mBJ run on lithium indium oxide in Cmmm finished: directionally averaged hole effective mass (harmonic mean) = 2.086 m_e
GGA-PBEsol run on Ga3As3H2, isolated sheet, at the lattice parameters of Ga3P3H2 finished: directionally averaged hole effective mass (harmonic mean) = 0.152 m_e
GGA-PBE run on CdZnS2 in P3m1, pressure: 6 GPa finished: directionally averaged hole effective mass (harmonic mean) = 0.426 m_e
DFT-LDA run on Na6Cl5I in Cmmm, +1.5% isotropic strain within the (001) plane (remark: doubtful) finished: directionally averaged hole effective mass (harmonic mean) = 1.246 m_e
GLLB-SC run on ZnHgS2 in P-4m2 finished: directionally averaged hole effective mass (harmonic mean) = 0.274 m_e
PBEsol+D4 run on selenium in P3_121 (remark: doubtful: the gap is so narrow that the bands may be inverted) finished: directionally averaged hole effective mass (harmonic mean) = 0.125 m_e [lab value: hole mass = 1.4 m_e (trigonal, density-of-states)]
GGA-PBE run on SrF2 in Pnma finished: directionally averaged hole effective mass (harmonic mean) = 2.268 m_e
DFT-LDA run on tantalum pentoxide in Cmmm, sheared by +4.5% between the [010] and [100] axes finished: directionally averaged hole effective mass (harmonic mean) = 1.924 m_e, energy relative to the unstrained structure = 1.065 meV atom⁻¹, stress in shear = 0.569 GPa
GGA-PBEsol run on NaTaO3 in Pnma finished: directionally averaged hole effective mass (harmonic mean) = 1.922 m_e
RPBE run on Zn2SnGeO6 in R3 finished: directionally averaged hole effective mass (harmonic mean) = 2.463 m_e
GGA-PBE run on tungsten trioxide in Cmcm finished: directionally averaged hole effective mass (harmonic mean) = 1.726 m_e
r²SCAN run on PbIn2ZrO6 in R32 finished: directionally averaged hole effective mass (harmonic mean) = 2.046 m_e